compound & case & method & remark & indium-115 quadrupolar coupling C_Q [MHz] & quadrupolar asymmetry parameter η_Q \\
\hline
amorphous indium gallium oxide with an atomic In:Ga ratio of 2:1 & In atom (bonded to 5 O and 1 H; to 5 O without the defect; 2.08 Å from the defect) at an O vacancy holding one H (charge +1; as H on metal; the missing O was bonded to 2 In and 1 Ga; nearest metals Ga at 1.9 Å, In at 2.1 Å, In at 2.7 Å, In at 3.3 Å and In at 3.5 Å) & r2SCAN & such values missed their lab check, which had only other elements; a learned potential made the glass; the sign means little, as η is near 1 & 299 & 0.97 \\